First-principles data

Calculations on La4O3N (#221) with r²SCAN yield a mean Bader basin volume (La) of 20.7 Å³, a mean Bader basin volume (O) of 13.5 Å³ and a mean Bader basin volume (N) of 15.9 Å³. With r²SCAN, we obtain for Sr2AuGa4Al3 (P-4m2) a wavelength (dip in reflectance) of 630 nm and a reflectance (dip in reflectance) of 52 %. Calculations on Pd4La8O21 (#185) with r²SCAN yield a nearest neighbours (Pd–O) of 1.98 Å and a nearest neighbours (La–O) of 2.37 Å. With r²SCAN, we obtain for AuPt4Y (#216) a states at the Fermi level of 0.47 per eV per atom. With r2SCAN+rVV10 shifted to the HSE06 gap, we obtain for TlFrCl3 (#225) a refractive index at long wavelengths of 2.08, an electronic permittivity of 4.32, a refractive index at 589 nm of 3.01, an onset of direct absorption at 1 per μm of 2.20 eV, a calculated onset above band gap of 0.66 eV and an onset of direct absorption at 10 per μm of 2.20 eV. Calculations on AgGe2TeSe2 (Cmc21) with r2SCAN+rVV10 yield an interband ε2 (0.5 eV) of 17, an interband ε2 (0.75 eV) of 9.4, an interband ε2 (1 eV) of 8.9, an interband ε2 (1.25 eV) of 7.5, an interband ε2 (1.5 eV) of 5.2 and an interband ε2 (2 eV) of 1.9. With r²SCAN, we obtain for Pt3Mo (#139) a states at Fermi level with spin-orbit coupling of 0.67 per eV per atom. With r²SCAN, we obtain for SrLa2Rh2 (C2/m) a colour CIELAB (L*) of 73, a colour CIELAB (a*) of 2, a colour CIELAB (b*) of -2 and a colour CIELAB (C*) of 3.